## a-InGaZnO4 at a low density of 5.24 g/cm³, O atom (bonded to 1 In and 2 Zn; 2.64 Å from the defect) at an O vacancy holding two H (charge +2; as one H on metal and a hydroxyl; the missing O was bonded to 2 Ga and 1 Zn; nearest metals Ga at 1.8 Å, Zn at 2.0 Å, Ga at 2.7 Å, Zn at 3.1 Å and Zn at 3.6 Å)
r2SCAN results
remark: such values missed their lab check; a learned potential made the glass
electric quadrupole coupling constant C_Q of the O-17 nucleus: 4.01 MHz
electric-field-gradient (EFG) asymmetry η: 0.46